Computed values

At the harmonic transition-state theory on optB88-vdW//rev-vdW-DF2 level, cyclo[C(CH(CH3)2)CH2CH2CH(CH3)CH2CH2]* → cyclo[C(CH(CH3)2)CH2CH2CH(CH3)CH2CH]* + H* on Ru(10-15) (remark: the same calculation in rev-vdW-DF2 missed its lab check on barriers) shows a 200 °C forward rate constant, log10(k/s⁻¹) of 12.4, a 300 °C forward rate constant, log10(k/s⁻¹) of 12.5, a 400 °C forward rate constant, log10(k/s⁻¹) of 12.6 and a lg(k_rev/s⁻¹) at 300 °C, site-normalised, unit coverages of 5.1.

At the harmonic transition-state theory on rev-vdW-DF2 level, (CH3)3CN* → CH3C(CH3)N* + CH3* on hex. MoSi2(10-11) (Si-term.) (remark: this method missed its lab check on barriers) shows a 200 °C forward rate constant, log10(k/s⁻¹) of -7.2, a 300 °C forward rate constant, log10(k/s⁻¹) of -3.6, a 400 °C forward rate constant, log10(k/s⁻¹) of -1.0 and a lg(k_rev/s⁻¹) at 300 °C, site-normalised, unit coverages of -7.9.

According to harmonic transition-state theory on r2SCAN+rVV10//rev-vdW-DF2, the reaction Mo(PhMe)2* → Mo(cyclo[C(CH2)CHCHCHCHCH])(PhMe)* + H* on Mo(110) (remark: the same calculation in rev-vdW-DF2 missed its lab check on barriers) has a 200 °C forward rate constant, log10(k/s⁻¹) of 9.6, a 300 °C forward rate constant, log10(k/s⁻¹) of 10.2, a 400 °C forward rate constant, log10(k/s⁻¹) of 10.6, a lg(k_rev/s⁻¹) at 300 °C, site-normalised, unit coverages of -24.7 and a log10 of the reactive uptake coefficient per gas-surface collision at T = 300 °C of 0.0.

At the harmonic transition-state theory on RPBE//rev-vdW-DF2 level, the reaction CHCO* → CH* + CO* on Rh(211) shows a 200 °C forward rate constant, log10(k/s⁻¹) of 10.8, a 300 °C forward rate constant, log10(k/s⁻¹) of 11.3, a 400 °C forward rate constant, log10(k/s⁻¹) of 11.7 and a lg(k_rev/s⁻¹) at 300 °C, site-normalised, unit coverages of 0.7.

According to harmonic transition-state theory on rev-vdW-DF2, Cl atom transfer from adsorbed SiCl2CH3 to the Si-terminated C54-TiSi2(111) surface, leaving SiClCH3* (remark: this method missed its lab check on barriers) has a 200 °C forward rate constant, log10(k/s⁻¹) of 11.2, a 300 °C forward rate constant, log10(k/s⁻¹) of 11.5, a 400 °C forward rate constant, log10(k/s⁻¹) of 11.6 and a lg(k_rev/s⁻¹) at 300 °C, site-normalised, unit coverages of 11.7.

At the harmonic transition-state theory on optB88-vdW//rev-vdW-DF2 level, the reaction IrO(CH2CHCHCH2)* → IrO* + CH2CHCHCH2* on Ir(211) (remark: the same calculation in rev-vdW-DF2 missed its lab check on barriers; the barrier may be far too high, as the path may not begin at the reactant's lowest pose) shows a 200 °C forward rate constant, log10(k/s⁻¹) of 7.8, a 300 °C forward rate constant, log10(k/s⁻¹) of 8.8, a 400 °C forward rate constant, log10(k/s⁻¹) of 9.4 and a lg(k_rev/s⁻¹) at 300 °C, site-normalised, unit coverages of 1.2.

At the harmonic transition-state theory on rev-vdW-DF2 level, the surface reaction NH2* + O* → NH* + OH* on the Si-terminated CoSi2(111) surface (remark: this method missed its lab check on barriers; a lower minimum lies just before the saddle) shows a log10 of the forward rate constant in s⁻¹ at 200 °C, per site at unit coverages of 8.2, a log10 of the forward rate constant in s⁻¹ at 300 °C, per site at unit coverages of 9.3 and a log10 of the forward rate constant in s⁻¹ at 400 °C, per site at unit coverages of 10.1.

At the harmonic transition-state theory on optB88-vdW//rev-vdW-DF2 level, CH4(ads) → CH3(ads) + H(ads) on the W(110) surface (remark: the same calculation in rev-vdW-DF2 missed its lab check on barriers) shows a 200 °C forward rate constant, log10(k/s⁻¹) of 3.8, a 300 °C forward rate constant, log10(k/s⁻¹) of 5.0, a 400 °C forward rate constant, log10(k/s⁻¹) of 5.8, a lg(k_rev/s⁻¹) at 300 °C, site-normalised, unit coverages of 1.3 and a log10 of the reactive uptake coefficient per gas-surface collision at T = 300 °C of -6.0.

At the harmonic transition-state theory on RPBE//rev-vdW-DF2 level, H abstraction from adsorbed BH2OC(CH3)(CHC(CH3)(O)), giving BHOC(CH3)(CHC(CH3)(O))* + H*, on Cu(111) (remark: the reactant is unbound in this method, so this means little) shows a 200 °C forward rate constant, log10(k/s⁻¹) of 7.8, a 300 °C forward rate constant, log10(k/s⁻¹) of 8.8 and a 400 °C forward rate constant, log10(k/s⁻¹) of 9.5.

According to harmonic transition-state theory on RPBE//rev-vdW-DF2, RuH(PF3)* dissociation to RuH* + PF3* on RuAl(100)-Al has a 200 °C forward rate constant, log10(k/s⁻¹) of -4.7, a 300 °C forward rate constant, log10(k/s⁻¹) of -1.5 and a 400 °C forward rate constant, log10(k/s⁻¹) of 0.7.

At the harmonic transition-state theory on optB88-vdW//rev-vdW-DF2 level, the dissociation step Al(CH3CH(CH2)CH3)Cl_ads → Al(CH3CH(CH2)CH3)_ads + Cl_ads at the Al/Co-terminated (110) face of CoAl (remark: the same calculation in rev-vdW-DF2 missed its lab check on barriers) shows a 200 °C forward rate constant, log10(k/s⁻¹) of 10.2, a 300 °C forward rate constant, log10(k/s⁻¹) of 10.6, a 400 °C forward rate constant, log10(k/s⁻¹) of 10.9 and a lg(k_rev/s⁻¹) at 300 °C, site-normalised, unit coverages of 9.5.

At the harmonic transition-state theory on rev-vdW-DF2 level, CH3CCHCCH3* dissociation to CH3CCHCCH2* + H* over O-precovered (10.9 nm⁻²), Al-terminated θ-CuAl2(001) (1.46 nm² cell) (remark: this method missed its lab check on clean surfaces' barriers; the surface itself rearranges; the layer has a lower arrangement that the search missed; the barrier may be too high, as the path starts above the reactants' lowest state; the layer rearranges into a higher form than its reference, and a lower one may exist; may include a further rebuilding of the surface) shows a 200 °C forward rate constant, log10(k/s⁻¹) of -5.4, a 300 °C forward rate constant, log10(k/s⁻¹) of -2.3 and a 400 °C forward rate constant, log10(k/s⁻¹) of -0.1.

At the harmonic transition-state theory on optB88-vdW//rev-vdW-DF2 level, the reaction CH3I* → CH3* + I* on N/Ti-terminated TiN(100) (remark: the same calculation in rev-vdW-DF2 missed its lab check on barriers) shows a 200 °C forward rate constant, log10(k/s⁻¹) of 10.7, a 300 °C forward rate constant, log10(k/s⁻¹) of 11.0, a 400 °C forward rate constant, log10(k/s⁻¹) of 11.3, a lg(k_rev/s⁻¹) at 300 °C, site-normalised, unit coverages of -2.3 and a log10 of the reactive uptake coefficient per gas-surface collision at T = 300 °C of 0.0.

According to harmonic transition-state theory on r2SCAN+rVV10//rev-vdW-DF2, MoO(NH2)Cl2* dissociation to MoOCl2* + NH2* on β-Mo2N(001) (Mo/N termination) (remark: the same calculation in rev-vdW-DF2 missed its lab check on barriers) has a 200 °C forward rate constant, log10(k/s⁻¹) of -0.4, a 300 °C forward rate constant, log10(k/s⁻¹) of 2.0, a 400 °C forward rate constant, log10(k/s⁻¹) of 3.7 and a lg(k_rev/s⁻¹) at 300 °C, site-normalised, unit coverages of 8.9.

According to harmonic transition-state theory on rev-vdW-DF2, the reaction H2* → 2 H* on Ni/Si-terminated NiSi(111) precovered with 2.6 Si per nm² (1.16 nm² cell) (remark: this method missed its lab check on clean surfaces' barriers) has a 200 °C forward rate constant, log10(k/s⁻¹) of 4.7, a 300 °C forward rate constant, log10(k/s⁻¹) of 5.4, a 400 °C forward rate constant, log10(k/s⁻¹) of 5.9, a lg(k_rev/s⁻¹) at 300 °C, site-normalised, unit coverages of 3.9 and a log10 of the reactive uptake coefficient per gas-surface collision at T = 300 °C of -5.5.

According to harmonic transition-state theory on optB88-vdW//rev-vdW-DF2, the reaction SiH3OH* → SiH3* + OH* on Ru/Si-terminated CsCl-type RuSi(110) (remark: the same calculation in rev-vdW-DF2 missed its lab check on barriers; it probably has a faster way to split) has a 200 °C forward rate constant, log10(k/s⁻¹) of 3.7, a 300 °C forward rate constant, log10(k/s⁻¹) of 5.3, a 400 °C forward rate constant, log10(k/s⁻¹) of 6.3, a lg(k_rev/s⁻¹) at 300 °C, site-normalised, unit coverages of 9.0 and a log10 of the reactive uptake coefficient per gas-surface collision at T = 300 °C of 0.0.

At the harmonic transition-state theory on RPBE//rev-vdW-DF2 level, the reaction Al(N(CH3)2)Cl2* → AlCl2* + N(CH3)2* on Al-terminated Al3Ti(110) shows a 200 °C forward rate constant, log10(k/s⁻¹) of 4.9, a 300 °C forward rate constant, log10(k/s⁻¹) of 6.5, a 400 °C forward rate constant, log10(k/s⁻¹) of 7.5, a lg(k_rev/s⁻¹) at 300 °C, site-normalised, unit coverages of 7.5 and a log10 of the reactive uptake coefficient per gas-surface collision at T = 300 °C of -1.1.